Calculations on rock-salt indium monophosphide with PET-OMat-S (machine-learned potential) yield a formation energy of 0.02 eV/atom. In the lab, InP (F-43m) shows a formation enthalpy of -88.7 kJ/mol (298 K). With hybrid DFT (HSE06), we obtain for SrYIr4 in F-43m a formation energy of -0.55 eV/atom. With DFT-LDA, we obtain for TiHf2B6 in P6/mmm, No. 191 a formation energy of -1.09 eV/atom. With hybrid DFT (HSE06), we obtain for AgBiO2 in C2/m, No. 12 (remark: doubtful: it includes the strain energy of another functional's geometry) a formation energy of -0.74 eV/atom. Calculations on Ti6Zn2C in P4/mmm, No. 123 with DFT (r2SCAN) yield a formation energy of -0.37 eV/atom. Calculations on Na4Se3S in P3m1 with PET-OMat-S (machine-learned potential) yield a formation energy of -0.84 eV/atom. Calculations on Co2NiZnN in P4/mmm, No. 123 with DFT (r2SCAN) yield a formation energy of -0.10 eV/atom. Calculations on Ti3MoC2N2 in Cmmm with DFT (PBEsol) yield a formation energy of -1.20 eV/atom. Calculations on WMoSe3Te in P3m1, No. 156 with r2SCAN+rVV10 (remark: doubtful: it includes the strain energy of another functional's geometry) yield a formation energy of -0.54 eV/atom. With TM, we obtain for Cs2PtI2Br2 in Pmm2 a formation energy of -1.22 eV/atom. Calculations on BaFeCoP2 in I-4m2, No. 119 with MACE-MPA-0 (machine-learned potential) yield a formation energy of -0.83 eV/atom. Calculations on CuSc3As2Te2 in P-4m2, No. 115 with hybrid DFT (HSE06) yield a formation energy of -0.96 eV/atom. Calculations on Mg2Ge2PSb3 in C2, No. 5 with optB86b-vdW yield a formation energy of -0.11 eV/atom. Calculations on Ti5Cu in Cmmm, No. 65 with optB88-vdW yield a formation energy of 0.02 eV/atom. Calculations on CaCo3B2 in P6/mmm, No. 191 with DFT-LDA yield a formation energy of -0.41 eV/atom. Calculations on SnPbGeSi in I212121 with vdW-DF-C09 (remark: doubtful: it includes the strain energy of another functional's geometry) yield a formation energy of 0.21 eV/atom. With DFT (r2SCAN), we obtain for Ti3O in R-3c, No. 167 a formation energy of -1.53 eV/atom. Calculations on germanium(II) selenide in I4/m, No. 87 with rVV10 yield a formation energy of -0.15 eV/atom. Experiment gives GeSe (Pnma) a formation enthalpy of -50.3 kJ/mol (298.15 K, fluorine combustion calorimetry). Calculations on copper indium ditelluride in R3m, No. 160 with PBEsol+D3(BJ) yield a formation energy of -0.09 eV/atom. In experiments on CuInTe2 (I-42d), the formation enthalpy is -107.1 kJ/mol. Calculations on Sc4InN2S in P-6m2, No. 187 with DFT (PBEsol) yield a formation energy of -1.66 eV/atom. Calculations on MgZnSe2 in Pmn21 with SevenNet-0 (machine-learned potential) yield a formation energy of -0.95 eV/atom. With PET-OMAD-S (machine-learned potential), we obtain for TaWGe2Si2 in Cmmm, No. 65 a formation energy of -0.28 eV/atom. With DFT (PBEsol), we obtain for ZrAl in P4/mmm, No. 123 a formation energy of -0.46 eV/atom. Experimentally, ZrAl (Cmcm) has a formation enthalpy of -85 kJ/mol. Calculations on Be2TeS in P2/m, No. 10 with r2SCAN+D3(BJ) yield a formation energy of -0.70 eV/atom.